DFT results

HSE06 gives Ti-site Ru (Ru(Ti)) in rutile TiO₂ (P4₂/mnm) (charge 0, spin 1, about D2h symmetry, nucleus: Ru with 6 O at 1.94 to 2.00 Å, part of the defect and with the most spin) (remark: transition-metal guests' couplings missed their lab check; the orbital term is left out, and may be large) a ¹⁰¹Ru A-tensor principal component (smallest in magnitude) of 40.2 MHz, a ¹⁰¹Ru A-tensor eigenvalue with the second-largest absolute value of 93.9 MHz, a largest-magnitude principal value of the ¹⁰¹Ru hyperfine tensor of 96.5 MHz and a core-polarization part of the isotropic ¹⁰¹Ru hyperfine coupling of 21.3 MHz.